[HSE06] PbHgMg₄Se₄Te₂ [#8], ε_biax = +1.5% in the (010) plane: longest distance from Te to its first shell of neighbours = 3.154 Å, strain normal to the (010) plane = -1.678 %
[HSE06+D3] ScInTe3 [Cmc21], -3% uniaxial strain along [100]: longest distance from Te to its first shell of neighbours = 2.976 Å, mean transverse strain = 0.767 %